Computed values

Task: estimate the PBEsol result for Mg<sub>Ag</sub><sup>0</sup> in Mg<sub>4</sub>La<sub>5</sub>Ag (P4/mmm) (pure-element reservoirs, 40-atom supercell).
Answer: E<sub>form</sub> 0.47 eV

Task: estimate the SOGGA result for a neutral Fe vacancy (next to 4 Fe and 8 Pd) in Fe3Pd5 (Cmmm) (32-atom cell, Pd-rich) (remark: doubtful: it includes the strain energy of another functional's geometry).
Answer: E<sub>form</sub> 1.57 eV

Task: estimate the PBEsol result for Au<sub>Ca</sub><sup>0</sup> in CaAuAl (Pnma) (pure-element reservoirs, 24-atom supercell).
Answer: E<sub>form</sub> 1.38 eV

Task: estimate the SevenNet-l3i5 (machine-learned potential) result for v<sub>Al</sub><sup>0</sup> (next to 6 Al and 6 W) in TiWAlC (P-6m2) (pure-element reservoirs, 32-atom supercell).
Answer: E<sub>form</sub> 1.98 eV

Q: What does HSE06 give for v<sub>Pt</sub><sup>0</sup> (next to 4 Au and 8 Pt) in Pt<sub>3</sub>Au (Pmmm) (32-atom supercell, Pt-rich conditions) (remark: doubtful: it includes the strain energy of another functional's geometry)?
A: The E<sub>form</sub> is 0.91 eV.

Q: What does PET-OMat-S (machine-learned potential) give for Ag<sub>Cu</sub><sup>0</sup> in AgCu<sub>4</sub>Zn<sub>8</sub> (C2/m) (pure-element reservoirs, 26-atom supercell)?
A: The E<sub>form</sub> is 0.50 eV.

Q: What does r2SCAN+D3(BJ)-ATM give for v<sub>Sr</sub><sup>0</sup> (11-fold site) in Sr<sub>2</sub>PdGe<sub>2</sub> (C2/m) (pure-element reservoirs, 30-atom supercell) (remark: doubtful: it includes the strain energy of another functional's geometry)?
A: The E<sub>form</sub> is 3.83 eV.

Q: What does PET-OMat-S (machine-learned potential) give for Lu<sub>Y</sub><sup>0</sup> (site 1 of 2) in La<sub>3</sub>Y<sub>2</sub>LuO<sub>9</sub> (P3m1) (pure-element reservoirs, 30-atom supercell)?
A: The E<sub>form</sub> is -0.09 eV.